Simulation summary

compound & system & theory & remark & shift in electron barrier height (positive if the EWF increases) [eV] \\
\hline
an N vacancy in a stack of orthorhombic Hf0.5Zr0.5O2 between TiN(111) electrodes & 3.5 Å inside the electrode from interface 1, at a site bonded to 6 Ti, 6.3×10¹³ per cm² & LAK & one site in one model; the oxide holds a little charge at the Fermi level; only its sign was checked against measurements & 0.03 \\
H_O in the Ti$_{3}$AlC(001)/a-HfO$_{2}$/Ti$_{3}$AlC(001) stack & 1.8 Å from the outermost atomic plane of the electrode at interface 1, coordinated by 1 Al and 2 Hf, 7.2×10¹³ cm⁻² & LAK & one site in one model; only its sign was checked against measurements & -0.04 \\
F_O in the TiN(001)/a-ZrO$_{2}$/TiN(001) stack & 2.0 Å from the outermost atomic plane of the electrode at interface 1, coordinated by 1 Ti and 3 Zr, 8.6×10¹³ cm⁻² & DFT (r2SCAN) & one site in one model; includes another atom's leaving its site; includes a wider rearrangement of the stack; the oxide holds a little charge at the Fermi level; only its sign was checked against measurements & -0.11 \\
interstitial O in a stack of monoclinic HfO2(010) between W(110) electrodes with 5.6 more O per nm² & within the electrode, d = 3.5 Å from interface 1, 9.4×10¹³ cm^-2 & DFT (PBEsol) & one site in one model; includes a wider rearrangement of the stack; only its sign was checked against measurements & 0.00 \\
interstitial B in a stack of amorphous HfO2 between TiN(001) electrodes with 5.2 more O per nm² & 2.4 Å from the electrode's outer plane at interface 1, 8.6×10¹³ per cm² & DFT (PBEsol) & one site in one model; includes a wider rearrangement of the stack; another form of the defect shifts it differently; only its sign was checked against measurements & -0.03 \\
V_O in a TaN(001)/a-HfO$_{2}$/TaN(001) stack & in a-HfO$_{2}$, 3.7 Å from the outermost atomic plane of the electrode at interface 2, coordinated by 3 Hf, 8.0×10¹³ cm⁻² & hybrid DFT (HSE06) & one site in one model; only its sign was checked against measurements & -0.01 \\